- WCrSi2C4 [P3m1]: PBEsol elastic constant C13 130.8 GPa, elastic constant C33 477.7 GPa, elastic constant C44 56.00 GPa, largest local magnetic moment (spin contribution) 0.838 Bohr magnetons, Poisson's ratio (Hill) 0.306, polycrystalline P-wave velocity 7.325 km/s
- trigonal Ge2Sn3S7Se3 [P3m1, No. 156], on the lattice of Ti2Sn3S7Se3: r2SCAN+D3(BJ) (remark: without LO-TO splitting) highest optical phonon frequency at Γ 372 cm^-1